Simulation summary

* cubic MgO (magnesia) (Fm-3m), Cd at the Mg position (CdMg), uncharged defects, concentration 1×10^20 cm^-3: HSE06 (partly with r2SCAN force constants) + T-matrix and Boltzmann transport (remark: the same calculation in r2SCAN missed its lab check) lattice thermal conductivity at room temperature with defect scattering from the mass difference only 44.6 W/m-K, κ_L (300 K, defect IFC perturbation only) 49.5 W/m-K
* wurtzite-structure AlN with 4.17% of its cation sites occupied by B, (0001) film, ε_xx = ε_yy = +2%, single SQS cell (Al46B2N48), lowest unconstrained switching pathway found, 48 f.u. switched: LDA (remark: not checked against measurements) ferroelectric switching energy barrier 79.4 meV per formula unit
* gaseous CoH2, name: cobalt dihydride: B2GP-PLYP-D3(BJ)//ωB97X-D3(BJ) (remark: not checked against measurements) adiabatic IE with rearrangement upon ionization 7.08 eV, electron affinity at the fixed neutral geometry 1.55 eV, adiabatic electron affinity 1.57 eV, anion VDE 1.57 eV
* free pair of neutral calcium and antimony atoms, ΔE = E_pair − ΣE_atom, lowest electronic state identified: scalar-relativistic r2SCAN (remark: not checked against measurements) energy relative to the separated atoms at R = 2 Å 3.093 eV, energy relative to the separated atoms at R = 2.2 Å 0.707 eV, energy relative to the separated atoms at R = 2.4 Å -0.534 eV, energy relative to the separated atoms at R = 2.6 Å -1.217 eV
* Nb_W defect in a free-standing 2H-WSe2 monolayer: HSE06 (remark: such sites, shapes and spins missed their lab check) net spin polarization N_↑ − N_↓ in the +1 charge state 0.0 μB, minimum Nb–Se distance for defect charge +1 2.55 Å, Bader charge of the Nb atom in charge state +1 1.50 e, net spin polarization N_↑ − N_↓ in the 0 charge state 1 μB, minimum Nb–Se distance for defect charge 0 2.55 Å, Bader charge of the Nb atom in charge state 0 1.50 e
* Ag at the Σ27 (115)[1-10] symmetric tilt grain boundary in fcc Cu, one solute atom per 1.00 nm²: r2SCAN (remark: not checked against measurements) free-surface segregation energy, ΔE_seg^FS, relative to substitutional solute in bulk Cu, for the lowest-energy site on either fracture surface (negative = segregation favored) -0.80 eV
* zircon-type hafnium orthosilicate, P at the Si position (PSi), spin-polarized, total moment 1 μB at charge state -4 and 0 μB at charge state -5: HISS (remark: it has rearranged away from the named sites; one charge is never the lowest (negative U); an unsure charge correction; such values missed their lab check) ΔE_rel at q = -4, initial geometry q = -5 2.08 eV, ΔE_rel at q = -5, initial geometry q = -4 2.03 eV
* gas-phase reaction IrCl(PF3)2 + NH3 → Ir(NH2)(PF3)2 + HCl: transition-state theory on ωB97M(2)//PBE0-D3(BJ) (remark: not checked against measurements; the saddle lies below the separated products; the barrier from the reactants' complex may be much higher) log10 of the rate per molecule in s⁻¹ at a co-reactant partial pressure of 100 Pa and 200 °C -3.6, log10 of the rate per molecule in s⁻¹ at a co-reactant partial pressure of 100 Pa and 300 °C -2.5, log10 of the rate per molecule in s⁻¹ at a co-reactant partial pressure of 100 Pa and 400 °C -1.7
* reaction Al(CH3CH(CH2)CH3)(N(CH3)2)* → Al(CH3CH(CH2)CH3)* + N(CH3)2* on Al-terminated γ-TiAl(110): optB88-vdW//rev-vdW-DF2 (remark: this method puts whole depositions too far uphill) reaction energy with each species adsorbed separately 0.24 eV
* CuAl (C2/m), jump of one host Al atom into a neighboring Al vacancy, 2.87 Å jump with fractional vector 0.16, -0.5, -0.04, from the 2d Al site to the 4i Al site whose nearest neighbor is Cu at 2.43 Å, cell with β = 125°: PBEsol (remark: not checked against measurements) migration energy E_m 0.25 eV, reverse migration barrier 0.70 eV
* amorphous indium gallium zinc oxide (In:Ga:Zn = 1:2:1 in atomic ratio) with interstitial hydrogen, N = 171 atoms, sample 4, E_F − E_CBM = 0, with respect to ½H2: r2SCAN (remark: a learned potential made the glass; not checked against measurements) formation energy of the energetically most favourable site, charge +1 -1.36 eV, E_form at the most stable site (q = -1, hydride only for q = -1) 0.93 eV
* c-indium sesquioxide, Cr at the In position (CrIn), charge 0, spin 3/2, on the In site with 6 O at a mean 2.18 Å, about S6 symmetry, nucleus: In with 6 O at 2.13 to 2.24 Å, 3.81 Å from the atom with the most spin, mean of 6 alike: r2SCAN on HSE06 geometries N↑ − N↓ in the atom's Voronoi cell 0.002 electrons